Task: estimate the LC-ωPBE-D3(BJ)/SMD//B3LYP-D4 result for the aqueous cleavage of the Ge-Si bond of Ge(SiH3)F2-SiH3 (a cluster model of SiGe) by HF2⁻ (3 further explicit waters, etchant at 1 mol/L, associative path) (remark: this method missed its lab check; in ωB97M-V/SMD it lies below a neighboring minimum, so is no barrier from that side).
Answer: free energy at 25 °C of the 5th transition state, with 2 H transfers, taking the separated reactants as zero 141.9 kJ mol⁻¹

Q: What does PBE0-D3(BJ)/SMD//B3LYP-D4 give for the aqueous cleavage of the Si-N bond of Si(NH2)3-NHSiH3 (a cluster model of silicon nitride) by water (helped by H3PO4) (3 further explicit waters, etchant at 1 mol/L, associative path) (remark: this method missed its lab check)?
A: The ΔG (separated reactants → TS5, H transfer, T = 25 °C) is -36.2 kJ mol⁻¹, the Gibbs energy change from the separated reactants to the fifth intermediate (adduct) at 25 °C is -45.4 kJ mol⁻¹, the TS6 Gibbs energy vs. free reactants (Si-N bond rupture, 25 °C) is -19.0 kJ mol⁻¹ and the relative free energy of the product complex (PC) at 25 °C, with the sum of the isolated reactants set to zero is -116.9 kJ mol⁻¹.